{"formula": "WC-type NbN", "sg": "P-6m2", "case": "at 7.5 GPa", "xc": "GGA-PBEsol", "calculated band gap [eV]": 0.00, "experiment": "NbN (phase not stated) at ambient pressure: band gap 0 eV (a metal, no gap)"}